DFT results

Q: What does harmonic transition-state theory on RPBE//rev-vdW-DF2 give for the reaction Si(CH3)3(N(CH3)2)* → Si(CH3)3* + N(CH3)2* on W(110) (remark: only an estimate, as no saddle converged; the reactant is unbound in this method, so this means little)?
A: The log10 of the forward rate constant in s⁻¹ (200 °C) is 2.2, the log10 of the forward rate constant in s⁻¹ (300 °C) is 4.0 and the log10 of the forward rate constant in s⁻¹ (400 °C) is 5.2.

Q: What does DD-r²SCAN give for a nitrogen dopant on an oxygen site next to interstitial hydrogen in monoclinic hafnium dioxide (oxygen site having 3 hafnium neighbours, mean distance 2.08 Å, excess of spin-up over spin-down worth 1 μB at charge +3 and 0 μB at charge +2, charge +3 relaxed to a metastable form) (remark: it has rearranged away from the named sites; one charge is never the lowest (negative U); the pair isn't bound at some charges; such values missed their lab check)?
A: The vertical emission energy if radiative (electron capture at charge +3) is 4.11 eV.

Q: What does HSE06 hybrid DFT give for a manganese dopant on a gallium site in InGaZnO$_4$ (indium gallium zinc oxide) [P2/m, #10] (Ga and Zn ordered in rows, charge 0, spin 2, about Cs symmetry, nucleus: O with 2 Zn at 1.96 Å, 1 Mn at 1.97 Å and 1 Ga at 2.08 Å, 1.97 Å from the atom with the most spin)?
A: The isotropic ¹⁷O hyperfine coupling a is -8.30 MHz, the axial ¹⁷O hyperfine coupling b (A∥ = a + 2b) is 0.97 MHz, the quadrupole coupling eQVzz/h of ¹⁷O is 1.23 MHz, the field-gradient asymmetry η is 0.45, the net spin on the atom (in its Voronoi cell) is 0.068 electrons and the net s spin on the atom (in its PAW sphere) is 0.004 electrons.

Task: estimate the ωB97X-D3(BJ) result for gaseous GaH2Br (name: bromodihydridogallium).
Answer: Ga-H distance (center to ligand) 1.553 Å, Ga-Br distance 2.285 Å, Br-Ga-H angle 116 degrees and H-Ga-H angle 128 degrees

Task: estimate the ωB97M-V//ωB97X-D3(BJ) result for the gas-phase dissociative ionization e⁻ + SiH3CH2SiH2Me → CH3SiH2CH2SiH2 + H⁺ + 2 e⁻ (parent molecule: 1,3-disilabutane) (remark: not checked against measurements).
Answer: thermochemical threshold energy at 0 K 17.37 eV

Task: estimate the RPBE on rescaled r²SCAN geometries result for an unsupported Ø 0.55 nm nanowire with [110] axial orientation, made of Au (gold) [Fm-3m, #225] (longitudinal transport at 300 K, 4 atoms per period) (remark: not checked against measurements).
Answer: ballistic conductance 3.00 G₀, ballistic conductance per cross-sectional area 0.933 ×10¹⁵ S/m², ratio to the bulk's ballistic conductance per area 1.07 and ratio to the bulk's conductivity (at the same constant relaxation time) 1.02

Q: What does ωB97M-V//ωB97X-D3(BJ) give for the gas-phase ion-pair formation e⁻ + Cu(NH2)(acac) → Cu(NH2)⁺ + acac⁻ + e⁻ (acac: acetylacetonato) (remark: not checked against measurements)?
A: The thermochemical threshold energy at 0 K is 8.35 eV.

Q: What does optB88-vdW//r²SCAN+rVV10 give for the reaction MoO2Cl2 → MoO2Cl* + Cl* at a full inhibitor layer of trimethoxy(propyl)silane (bound by Si(nPr)(OMe)3 → SiC6H15O3* + ½ H2; 1.8 per nm²), less one molecule per cell, on bare Pt(111) (1.67 nm² cell) (remark: not checked against measurements)?
A: The reaction energy (from the separated reactants to the adsorbed products) is -1.95 eV.

Q: What does ωB97M-V//PBE0-D3(BJ) give for the gas-phase reaction [CaCl2]2 → 2 CaCl2 (remark: not checked against measurements)?
A: The dissociation enthalpy at 298 K is 217.6 kJ/mol, the Gibbs energy of reaction at 298 K and 1 bar is 169 kJ/mol, the Gibbs energy of reaction at 500 K and 1 bar is 138 kJ/mol and the Gibbs energy of reaction at 700 K and 1 bar is 108 kJ/mol.

Q: What does HSE06-D3(BJ)//r²SCAN+rVV10 give for the reaction N-H* + Ta(NtBu)(NMe2)3 → N-Ta(NHtBu)(NMe2)3* (Ta(NtBu)(NMe2)3 = (tert-butylimido)tris(dimethylamido)tantalum) on amorphous Si$_3$N$_4$ surface with 4.3 NH$_2$ nm⁻² and 4.3 NH nm⁻² (cell footprint 1.16 nm²) (remark: r2SCAN+rVV10 missed its lab check on barriers; crowded by its periodic images; its edge-sharing tetrahedra may be unusually reactive; one patch of a glass that a learned potential made; the slab has a lower form)?
A: The activation barrier (from the adsorbed state) is 0.75 eV.

Q: What does HSE06-D3(BJ)//r²SCAN+rVV10 with a CCSD(T) cluster correction give for the reaction SnH2* → Sn* + H2(g) (elimination from an adsorbed fragment; the group's H leaves with one of its own H atoms) bridging neighbouring atoms of two dimers in one row (Si and Si) on otherwise H-passivated Si(001)-(2 × 1) surface (calculated in a cell of 2.36 square nanometers) (remark: not checked against measurements)?
A: The activation barrier is 1.72 eV and the reverse barrier (from the adsorbed products) is 1.24 eV.

Q: What does detailed balance with unit sticking on r²SCAN+rVV10//rev-vdW-DF2 give for surface-bound SiF$_2$ on silicon-terminated Mo$_5$Si$_3$(110) (remark: the same calculation in rev-vdW-DF2 missed its lab check on binding energies)?
A: The log10 of the desorption rate constant in s⁻¹ (200 °C) is -10.0, the log10 of the desorption rate constant in s⁻¹ (300 °C) is -5.4 and the log10 of the desorption rate constant in s⁻¹ (400 °C) is -2.2.